Computed values

- ZnCuNb (space group P2₁/m, #11): r2SCAN meta-GGA ε2 at 0.5 eV excluding the intraband (Drude) term 86, ε2 at 0.75 eV excluding the intraband (Drude) term 63, ε2 at 1 eV excluding the intraband (Drude) term 46, ε2 at 1.25 eV excluding the intraband (Drude) term 35, ε2 at 1.5 eV excluding the intraband (Drude) term 26, ε2 at 2 eV excluding the intraband (Drude) term 20
- Ir₂SrAs₂ (space group I4/mmm, #139): r2SCAN meta-GGA ε2 at 3 eV excluding the intraband (Drude) term 11, ε2 at 5 eV excluding the intraband (Drude) term 8.2
- Al₄Si (space group I4/m, #87): r2SCAN meta-GGA ε2 at 0.5 eV excluding the intraband (Drude) term 197, ε2 at 0.75 eV excluding the intraband (Drude) term 127, ε2 at 1 eV excluding the intraband (Drude) term 53, ε2 at 1.25 eV excluding the intraband (Drude) term 32, ε2 at 1.5 eV excluding the intraband (Drude) term 29, ε2 at 2 eV excluding the intraband (Drude) term 31
- AgNiBa₂N (space group P4/mmm, #123): r2SCAN meta-GGA ε2 at 0.5 eV excluding the intraband (Drude) term 30, ε2 at 0.75 eV excluding the intraband (Drude) term 19, ε2 at 1 eV excluding the intraband (Drude) term 16, ε2 at 1.25 eV excluding the intraband (Drude) term 15, ε2 at 1.5 eV excluding the intraband (Drude) term 7.7, ε2 at 2 eV excluding the intraband (Drude) term 9.0
- ZnAu2SiTe4 (space group I-42m): r²SCAN+rVV10 ε2 at 0.5 eV excluding the intraband (Drude) term 3.4, ε2 at 0.75 eV excluding the intraband (Drude) term 4.3, ε2 at 1 eV excluding the intraband (Drude) term 6.9, ε2 at 1.25 eV excluding the intraband (Drude) term 6.9, ε2 at 1.5 eV excluding the intraband (Drude) term 6.9, ε2 at 2 eV excluding the intraband (Drude) term 6.1
- SnPdIrMg (space group F4̄3m, #216): r2SCAN meta-GGA ε2 at 0.5 eV excluding the intraband (Drude) term 46, ε2 at 0.75 eV excluding the intraband (Drude) term 33, ε2 at 1 eV excluding the intraband (Drude) term 12, ε2 at 1.25 eV excluding the intraband (Drude) term 8.4, ε2 at 1.5 eV excluding the intraband (Drude) term 7.6, ε2 at 2 eV excluding the intraband (Drude) term 8.5
- Ti4Co3Ni (space group R-3m): r2SCAN meta-GGA ε2 at 3 eV excluding the intraband (Drude) term 25, ε2 at 5 eV excluding the intraband (Drude) term 9.8
- GaZnLa (space group P6₃/mmc, #194): r2SCAN meta-GGA ε2 at 3 eV excluding the intraband (Drude) term 9.2, ε2 at 5 eV excluding the intraband (Drude) term 11
- Co6RhPt (space group P-6m2): r2SCAN meta-GGA ε2 at 3 eV excluding the intraband (Drude) term 14, ε2 at 5 eV excluding the intraband (Drude) term 6.2
- Al₂Au₂Tb (space group P4/nmm, #129): r2SCAN meta-GGA ε2 at 3 eV excluding the intraband (Drude) term 9.0, ε2 at 5 eV excluding the intraband (Drude) term 7.7
- Pt₂YbSi (space group Pnma, #62): r2SCAN meta-GGA ε2 at 3 eV excluding the intraband (Drude) term 13, ε2 at 5 eV excluding the intraband (Drude) term 6.6
- IrPt2Zn3 (space group Cmmm): r2SCAN meta-GGA ε2 at 3 eV excluding the intraband (Drude) term 12, ε2 at 5 eV excluding the intraband (Drude) term 6.0